| Crystal | Symmetry | System | Method | Remark | Result |
|---|---|---|---|---|---|
| zinc-blende LiBr | - | - | r²SCAN+rVV10 | - | relative energy of the rock-salt form -16 meV per atom |
| monoclinic CuPtMo2S6 | P2/m, No. 10 | - | r²SCAN+rVV10 | - | volume 18.4 Å³/atom |
| monoclinic CaY2S4 | P2/m, No. 10 | (10-1) slab | r²SCAN+rVV10 | - | surface energy 0.70 J/m2 |
| tetragonal CoVWN4 | P-4m2, No. 115 | - | r²SCAN | - | density 7.83 g/cm³; energy above competing phases 142 meV/atom; cohesive energy 5.67 eV/atom; states at Fermi level 0.21 per eV per atom |
| tetragonal Pd2S | I41/a, No. 88 | - | r²SCAN+rVV10 | - | volume 15.5 Å³/atom |
| Rb3Cu2O5 | Cmcm | - | r²SCAN+U | - | energy of formation -1.00 eV/atom |
| flinkite (Mn3(AsO4)(OH)4) | - | - | r²SCAN+U | - | largest atomic moment 4.23 μB; magnetisation 0.00 T; lead of parallel spins over the best other order -8 meV per magnetic atom |
| monoclinic CoGaNbO6 | P2/c, No. 13 | - | r²SCAN+U | - | largest atomic moment 1.03 μB; magnetisation 0.00 T; lead of parallel spins over the best other order -17 meV per magnetic atom |
| tetragonal MnBe2Sb | P4/nmm, No. 129 | - | r²SCAN+rVV10 | - | largest atomic moment 3.10 μB; magnetisation 0.00 T; size of the spin polarisation at Fermi level 0.00 %; lead of parallel spins over the best other order -217 meV per magnetic atom |
| orthorhombic BiFe2TaO8 | Imm2, No. 44 | - | r²SCAN+U | - | theoretical least direct gap 1.19 eV |
| rhombohedral HfNbFe3Cu | R3m, No. 160 | - | r²SCAN | - | energy of formation -0.06 eV/atom |
| cubic Na2LiMnH6 | Fm-3m, No. 225 | - | r²SCAN | - | volume 9.3 Å³/atom |
| orthorhombic Ho2Cu2O5 | Pna21, No. 33 | - | a study of an altermagnet's splitting in HSE06 (with r²SCAN's k-mesh correction) | from a coarse k-mesh | mean altermagnetic splitting in HSE06 0.007 eV |
| hexagonal LuZrMnB6 | P6mm, No. 183 | - | r²SCAN | - | bulk modulus 201 GPa |
| monoclinic MoRuAs2 | P21, No. 4 | - | r²SCAN+rVV10 | - | density 9.29 g/cm³; energy above competing phases 160 meV/atom; cohesive energy 4.90 eV/atom; states at Fermi level 0.21 per eV per atom |
| cubic MgSe | P-43m, No. 215 | - | r²SCAN+rVV10 | - | volume 28.4 Å³/atom |